First-principles data

formula & space group & case & method & remark & formation energy E_f [eV] \\
\hline
Nb3W & R-3m & neutral Nb vacancy, 32-atom cell, Nb-rich & PBEsol & - & 3.14 \\
Sr2Ir2CuSi3 & Amm2, no. 38 & Si_Cu[0] center, 32-atom supercell, referenced to the pure elements & HSE06 & doubtful: it includes the strain energy of another functional's geometry & -0.38 \\
InAlPSb & R3m, no. 160 & In_Al[0] center (next to 3 P and 1 Sb), 32-atom supercell, referenced to the pure elements & MACE-MPA-0 (machine-learned potential) & - & 0.12 \\
La2AsSe & I41/amd & neutral La vacancy, 32-atom cell, from the pure elements & r²SCAN+SOC & doubtful: it includes the strain energy of another functional's geometry & 3.44 \\
Sr2Pt3PdAl4 & P-4m2, no. 115 & Pt_Al[0] center (site 2 of 3), 30-atom supercell, referenced to the pure elements & HSE06 & doubtful: it includes the strain energy of another functional's geometry & 0.66 \\
Zr5AlSn3 & P63/mcm, no. 193 & Va_Zr[0] center (7-fold site), 36-atom supercell, referenced to the pure elements & HSE06 & doubtful: it includes the strain energy of another functional's geometry & 2.66 \\
Ru3CuAl4 & P4/mmm & neutral Ru vacancy (site 1 of 3), 32-atom cell, from the pure elements & r²SCAN+D3(BJ)-ATM & - & 1.58 \\
FeCoAl12 & Amm2, no. 38 & Co_Al[0] center (next to 10 Al and 1 Fe), 28-atom supercell, referenced to the pure elements & PBEsol & - & -1.20 \\